Calculations on ordered Si<sub>0.5</sub>Ge<sub>0.5</sub>O<sub>2</sub> (space group Cmmm) with HSE06@PBE yield a calculated bandgap energy of 4.63 eV.